The etch step (*Si)2(*SiH)Si(NH2) + HF(g) → (*Si)2(*SiH)SiF + NH3(g) (HF replacing NH2) on Si(100)-(2×1), with one NH2 and one H on each dimer, and every NH2 on the same side of the row (1.18 nm² cell) was studied in transition-state theory on HSE06-D3(BJ)//r2SCAN+rVV10 (remark: r2SCAN+rVV10 missed its lab check on barriers), where its log10 of the rate of crossing the barrier in s⁻¹ (from the gas at 1 Torr, per free site, 250 °C) equals 3.7, its log10 of the rate of crossing the barrier in s⁻¹ (from the gas at 1 Torr, per free site, 600 °C) equals 3.0, its log10 of the rate constant of crossing the barrier in s⁻¹ (from the adsorbed state, 25 °C) equals 3.5, its log10 of the rate constant of crossing the barrier in s⁻¹ (from the adsorbed state, 250 °C) equals 7.3 and its log10 of the rate constant of crossing the barrier in s⁻¹ (from the adsorbed state, 600 °C) equals 9.4.
The etch step (*O)3SiF + HCl(g) → (*O)2SiClF + *OH (HCl breaking the Si-O back bond) on amorphous SiO2 with a surface OH concentration of 4.1 × 10¹⁴ cm⁻² (bonded neighbors of one Si in the initial state: F (1.58 Å), O (1.60 Å), O (1.61 Å), O (1.63 Å), lateral cell area 1.45 nm²) was studied in transition-state theory on RPBE//r2SCAN+rVV10 (remark: r2SCAN+rVV10 missed its lab check on barriers; one patch of a glass that a learned potential made; one site of one small amorphous model; the reference surface relaxed to a lower form; the surface is metastable, as it has a lower form), where its log10 of the rate of crossing the barrier in s⁻¹ (from the gas at 1 Torr, per free site, 25 °C) equals -22.6, its log10 of the rate of crossing the barrier in s⁻¹ (from the gas at 1 Torr, per free site, 250 °C) equals -11.9 and its log10 of the rate of crossing the barrier in s⁻¹ (from the gas at 1 Torr, per free site, 600 °C) equals -6.2.
The reaction SiHCl3(g) → SiCl3* + H* (dissociative adsorption) at the two atoms of one dimer (bare Ge and bare Ge) on clean (001) surface of silicon with 2×1 periodicity (2.36 nm² slab cell) was studied in transition-state theory on r2SCAN+rVV10 (remark: this method missed its lab check on barriers), where its log10 of the rate of crossing the barrier in s⁻¹ (from the gas at 1 Torr, per free site, 400 °C) equals -0.2, its log10 of the rate of crossing the barrier in s⁻¹ (from the gas at 1 Torr, per free site, 600 °C) equals 0.2, its log10 of the rate of crossing the barrier in s⁻¹ (from the gas at 1 Torr, per free site, 800 °C) equals 0.4, its log10 of the rate of crossing the barrier in s⁻¹ (from the gas at 1 Torr, per free site, 1000 °C) equals 0.7, its log10 of the rate constant of crossing the barrier in s⁻¹ (from the adsorbed state, 400 °C) equals 7.7 and its log10 of the rate constant of crossing the barrier in s⁻¹ (from the adsorbed state, 600 °C) equals 8.6.
Within transition-state theory on ωB97M-V//r2SCAN+rVV10, the reaction GaCl(g) + NH2* → NH(GaHCl)* (insertion in a surface bond) at a surface Ga atom on otherwise H-covered GaN(0001) (H on three top atoms in four, a neighbouring Ga bears H, 1.05 nm² cell) (remark: not checked against measurements; the surface rearranged as it relaxed) is found to have a log10 of the rate of crossing the barrier in s⁻¹ (from the gas at 1 Torr, per free site, 700 °C) of -4.2, a log10 of the rate of crossing the barrier in s⁻¹ (from the gas at 1 Torr, per free site, 900 °C) of -3.0, a log10 of the rate of crossing the barrier in s⁻¹ (from the gas at 1 Torr, per free site, 1100 °C) of -2.1, a log10 of the rate constant of crossing the barrier in s⁻¹ (from the adsorbed state, 700 °C) of -3.0, a log10 of the rate constant of crossing the barrier in s⁻¹ (from the adsorbed state, 900 °C) of -0.2 and a log10 of the rate constant of crossing the barrier in s⁻¹ (from the adsorbed state, 1100 °C) of 1.8.
Within transition-state theory on RPBE//r2SCAN+rVV10, the etch step *AlF + HCl(g) → *AlF-Cl + H (on 1 O) (HCl splitting its H-Cl bond) on amorphous Al2O3 surface with 7.2 fluorine atoms per square nanometer (at a site with one Al that starts bonded to F at 1.78, O at 1.80, O at 1.88, O at 1.88 and O at 1.88 Å, 1.11 nm² cell) (remark: not checked against measurements; a lower path may exist; a surface atom is also pulled from its site; one patch of a glass that a learned potential made; one site of one small amorphous model; the surface is metastable, as it has a lower form) is found to have a log10 of the rate of crossing the barrier in s⁻¹ (from the gas at 1 Torr, per free site, 250 °C) of 0.7, a log10 of the rate of crossing the barrier in s⁻¹ (from the gas at 1 Torr, per free site, 600 °C) of 1.6, a log10 of the rate constant of crossing the barrier in s⁻¹ (from the adsorbed state, 25 °C) of 5.5 and a log10 of the rate constant of crossing the barrier in s⁻¹ (from the adsorbed state, 250 °C) of 8.7.
The etch step (*N)2SiF2 + H2O(g) → (*N)SiF2(OH) + *NH (H2O breaking the Si-N back bond; once the site has reacted with 1 HF; the site also has a dative bond to *NH2) on β-Si3N4(0001) terminated with 6.0 NH2/nm² and 6.0 NH/nm² (lateral cell area of 1.50 nm²) was studied in transition-state theory on rev-vdW-DF2//r2SCAN+rVV10 (remark: r2SCAN+rVV10 missed its lab check on barriers; a higher saddle may lie on the way), where its log10 of the rate of crossing the barrier in s⁻¹ (from the gas at 1 Torr, per free site, 25 °C) equals -6.3, its log10 of the rate of crossing the barrier in s⁻¹ (from the gas at 1 Torr, per free site, 250 °C) equals -3.0, its log10 of the rate of crossing the barrier in s⁻¹ (from the gas at 1 Torr, per free site, 600 °C) equals -1.2, its log10 of the rate constant of crossing the barrier in s⁻¹ (from the adsorbed state, 25 °C) equals -3.8, its log10 of the rate constant of crossing the barrier in s⁻¹ (from the adsorbed state, 250 °C) equals 2.9 and its log10 of the rate constant of crossing the barrier in s⁻¹ (from the adsorbed state, 600 °C) equals 6.4.
Within transition-state theory on RPBE//r2SCAN+rVV10, the etch step (*Ge)2(*GeF)GeF + HF(g) → (*Ge)2GeF2 + *GeHF (HF breaking the Ge-Ge dimer bond) on (2×1)-reconstructed Ge(100) surface with each dimer atom capped by a single F (periodic slab with a lateral area of 1.28 nm²) (remark: r2SCAN+rVV10 missed its lab check on barriers) is found to have a log10 of the rate of crossing the barrier in s⁻¹ (from the gas at 1 Torr, per free site, 25 °C) of -15.2, a log10 of the rate of crossing the barrier in s⁻¹ (from the gas at 1 Torr, per free site, 250 °C) of -7.3 and a log10 of the rate of crossing the barrier in s⁻¹ (from the gas at 1 Torr, per free site, 600 °C) of -2.9.
Within transition-state theory on HSE06-D3(BJ)//r2SCAN+rVV10 with a ωB97M-V cluster correction, the reaction H2(g) + Cl* → H* + HCl(g) (exchange with a surface group; the two bonds swap partners) at a surface C atom at a step's edge on otherwise hydrogen-covered (0001) face of 4H-SiC with bilayer steps (neighbouring C site occupied by H, cell area 2.62 nm²) (remark: not checked against measurements; other bonds change too) is found to have a log10 of the rate of crossing the barrier in s⁻¹ (from the gas at 1 Torr, per free site, 1100 °C) of -6.0, a log10 of the rate of crossing the barrier in s⁻¹ (from the gas at 1 Torr, per free site, 1350 °C) of -4.2 and a log10 of the rate of crossing the barrier in s⁻¹ (from the gas at 1 Torr, per free site, 1600 °C) of -2.9.
Within transition-state theory on RPBE//r2SCAN+rVV10, the reaction H2(g) → H* + H* (dissociative adsorption) at the two atoms of one dimer (bare As and bare As) on clean GaAs(001)(2×4)-β2 (top-dimer site, 2.55 nm² simulation cell) (remark: r2SCAN+rVV10 missed its lab check on barriers) is found to have a log10 of the rate of crossing the barrier in s⁻¹ (from the gas at 1 Torr, per free site, 400 °C) of -14.0, a log10 of the rate of crossing the barrier in s⁻¹ (from the gas at 1 Torr, per free site, 550 °C) of -10.6 and a log10 of the rate of crossing the barrier in s⁻¹ (from the gas at 1 Torr, per free site, 700 °C) of -8.3.
Within transition-state theory on rev-vdW-DF2//r2SCAN+rVV10, the reaction O-Si(SiCl3)Cl2* + H2O → O-Si(SiCl3)Cl(OH)* + HCl (co-reactant's ligand exchange; following O-H* + Si2Cl6 → O-Si(SiCl3)Cl2* + HCl; the grafted Si is bonded to one O of the surface; SiCl3 = trichlorosilyl) on amorphous InGaZnO4 surface bearing 6.9 OH groups per nm² (1.16 nm² slab cell) (remark: r2SCAN+rVV10 missed its lab check on barriers; one patch of a glass that a learned potential made) is found to have a log10 of the rate of crossing the barrier in s⁻¹ (from the gas at 1 Torr, per free site, 100 °C) of 0.8, a log10 of the rate of crossing the barrier in s⁻¹ (from the gas at 1 Torr, per free site, 200 °C) of 1.0, a log10 of the rate of crossing the barrier in s⁻¹ (from the gas at 1 Torr, per free site, 300 °C) of 1.2, a log10 of the rate of crossing the barrier in s⁻¹ (from the gas at 1 Torr, per free site, 400 °C) of 1.4, a log10 of the rate constant of crossing the barrier in s⁻¹ (from an intermediate, 100 °C) of 1.7 and a log10 of the rate constant of crossing the barrier in s⁻¹ (from an intermediate, 200 °C) of 4.1.
Within transition-state theory on rev-vdW-DF2//r2SCAN+rVV10, the ligand transfer F* + SiCl4 → Cl* + SiFCl3, which hands Cl to a top Hf atom (originally bonded to 5 F and 1 O) on amorphous HfO2 surface with an F coverage of 6.7 nm⁻² (lateral cell area of 1.19 nm²) (remark: r2SCAN+rVV10 missed its lab check on barriers; one patch of a glass that a learned potential made; the surface is metastable, as it has a lower form) is found to have a log10 of the rate of crossing the barrier in s⁻¹ (from the gas at 1 Torr, per free site, 150 °C) of -4.0, a log10 of the rate of crossing the barrier in s⁻¹ (from the gas at 1 Torr, per free site, 250 °C) of -3.2, a log10 of the rate of crossing the barrier in s⁻¹ (from the gas at 1 Torr, per free site, 350 °C) of -2.6, a log10 of the rate constant of crossing the barrier in s⁻¹ (from the adsorbed state, 150 °C) of 2.2, a log10 of the rate constant of crossing the barrier in s⁻¹ (from the adsorbed state, 250 °C) of 4.0 and a log10 of the rate constant of crossing the barrier in s⁻¹ (from the adsorbed state, 350 °C) of 5.2.
The ligand transfer F* + HCl → Cl* + HF, which hands Cl to the added Zr atom (originally bonded to 6 F) on β-ZrF4(100) bearing one additional ZrF4 unit (lateral cell area of 1.54 nm²) was studied in transition-state theory on r2SCAN+rVV10 (remark: this method missed its lab check on barriers; the products lie above the transition state; the saddle may be that of another motion), where its log10 of the rate of crossing the barrier in s⁻¹ (from the gas at 1 Torr, per free site, 350 °C) equals 4.4, its log10 of the rate constant of crossing the barrier in s⁻¹ (from the adsorbed state, 150 °C) equals 10.0, its log10 of the rate constant of crossing the barrier in s⁻¹ (from the adsorbed state, 250 °C) equals 10.5 and its log10 of the rate constant of crossing the barrier in s⁻¹ (from the adsorbed state, 350 °C) equals 10.8.
The etch step PF3(g) → F (on 1 Ti) + PF2 (on 1 O and 1 Ti) (PF3 breaking its P-F bond) on TiO2(101) (anatase, clean surface) (periodic slab with a lateral area of 1.16 nm²) was studied in transition-state theory on RPBE//r2SCAN+rVV10 (remark: not checked against measurements), where its log10 of the rate of crossing the barrier in s⁻¹ (from the gas at 1 Torr, per free site, 25 °C) equals -17.1, its log10 of the rate of crossing the barrier in s⁻¹ (from the gas at 1 Torr, per free site, 250 °C) equals -9.3 and its log10 of the rate of crossing the barrier in s⁻¹ (from the gas at 1 Torr, per free site, 600 °C) equals -4.9.